formula  symmetry  theory  G-modulus [GPa]  E-modulus [GPa]  observed
As2 Te1 Y3  P-3m1  r²SCAN+rVV10  51  126  -
Cs2BeO2  P21/c  r²SCAN+rVV10  8  22  -
Na1 Sc3 Se4  R-3m  r2SCAN  35  89  -
Cd1 In1 Li1 Se3  Cm  r²SCAN+rVV10  14  38  -
Hf2Sb3Te  Cm  r²SCAN+rVV10  52  129  -
Ga2 Nb3  P4/mbm  r2SCAN  107  268  -
Ca1 O1  -  r²SCAN+U  82  200  shear modulus = 81.2 GPa (lime, 298 K), Young's modulus = 200 GPa (ceramic)
Ir3Ge5  P21/c  r2SCAN  87  222  -